Simulation summary

added Ag atom in a-Ti37Al27C36, relaxed from the largest voids, mean over sites; r²SCAN (remark: a learned potential made the glass); μ(Ag) at the equilibrium site 0.0 μB; equilibrium distance between Ag and the closest atom 2.40 Å
Zr [P63/mmc], Ag on Zr's site; r²SCAN; magnetic moment on the Ag atom 0.0 μB; V_rel -7.8 Å³; minimum Ag-Zr distance 3.15 Å
Ni [Fm-3m, cubic], Ag impurity on the (111) surface, unreconstructed, with the A step (close-packed, with a square microfacet), on the vicinal (557) surface with terraces 12.0 Å wide, one Ag per 7.3 Å of step, with Ag in place of a step-edge Ni atom; r²SCAN+rVV10 on rescaled PBEsol geometries; magnetic moment on the Ag atom 0.0 μB